Simulation summary

NaPb2O6I [P21/c], Cl substituting for O (site 1 of 3), 1 in 24 by DFT-r2SCAN => net spin moment of the cell 1 μB, largest spin moment on one atom 0.167 μB
AcAlS3 [C2/m], As substituting for S (next to 2 Al), 1 in 18 by TASK => net spin moment of the cell 0.995 μB, largest spin moment on one atom 0.335 μB